When Li$_{2}$MnSe$_{4}$U [P2/m, No. 10] is calculated with DFT (r2SCAN), the nearest neighbours (Li–Se) is 2.76 Å, the nearest neighbours (Mn–Se) is 2.76 Å and the nearest neighbours (U–Se) is 2.78 Å.